DFT results

With r2SCAN on HSE06 geometries, we obtain for B on Mg's site in MgO (Fm-3m) (charge 0, spin 1/2, about C3v symmetry, nucleus: Mg with 6 O at 1.96 to 2.13 Å, 4.7 Å from the atom with the most spin, mean of 3 alike) (remark: the isotropic part lacks core polarization) an isotropic part of the ²⁵Mg hyperfine tensor of -3.27 MHz and a ²⁵Mg axial hyperfine parameter b (A∥ = a + 2b) of -0.17 MHz.